Computed values

Compound  Functional  Remark  Migration barrier of the Pb_Rh–V_Rh complex in the [1-10] direction [eV]  Migration barrier of the Pb_Rh–V_Rh complex in the [33-2] direction [eV]
Pb diffusion along the Σ11 (113)[1-10] symmetric tilt grain boundary in fcc Rh  RPBE  the same calculation in r2SCAN missed its lab check  1.67  2.29